We ran r2SCAN+rVV10 on PbCsI2F (P4/mmm) and found that its calculated minimum direct energy gap is 1.89 eV and its calculated band gap including spin-orbit coupling is 0.85 eV. When BAsSe4 (I-4) is calculated with HSE, the calculated band-gap energy is 1.10 eV. When LaNi4Ga6 (P-6m2) is calculated with r²SCAN, the 4s orbital population per Ga atom (occupied states) is 1.1, the occupied Ga 4s band centre relative to E_F is -6.64 eV, the 4p orbital population per Ga atom (occupied states) is 2.2 and the occupied Ga 4p band centre relative to E_F is -3.89 eV. When MgThGd2 (P4/mmm) is calculated with r²SCAN, the DOS at the Fermi level is 0.67 per eV per atom.